Simulation summary

[ωB97X-D3(BJ)] gas-phase reaction Mo(MeCp)(CO)(NO) + SiF(OH)(OSiH3)2 → MoH(OSiF(OSiH3)2)(MeCp)(CO)(NO), second reactant: a molecular model of a silanol beside a fluoride; surface modeled: silica: entropy of activation at 298 K and 1 bar (singlet pathway, from separated reactants) = -228.5 J/(mol K), zero-point energy of the singlet transition state relative to the separated reactants = -4.4 kJ mol⁻¹
[ωB97X-D3(BJ)] gas-phase ligand exchange PtH2(CH3)Cp + SiH4 → PtH3Cp + SiH3CH3: entropy of activation at 298 K and 1 bar (singlet pathway, from separated reactants) = -158.0 J/(mol K), zero-point energy of the singlet transition state relative to the separated reactants = 4.5 kJ mol⁻¹
[ωB97X-D3(BJ)] gas-phase formation of SiH(CH3)3 and Al(CH3)2Cl from SiHCl(CH3)2 and Al(CH3)3 via ligand exchange: entropy of activation at 298 K and 1 bar (singlet pathway, from separated reactants) = -184.2 J/(mol K), zero-point energy of the singlet transition state relative to the separated reactants = 7.7 kJ mol⁻¹
[ωB97X-D3(BJ)] the gas-phase ligand exchange HfH2F2 + SiH4 → HfH3F + SiH3F: entropy of activation at 298 K and 1 bar (singlet pathway, from separated reactants) = -145.6 J/(mol K), zero-point energy of the singlet transition state relative to the separated reactants = 9.8 kJ mol⁻¹